DFT results

Crystal	Space group	Theory	Result
YSc₂Au₆ (310)	Immm	DFT-r2SCAN	surface energy σ 1.1 J m-2
SrCa3Cl8	Pm-3m	DFT-HSE06	calculated smallest direct gap 6.31 eV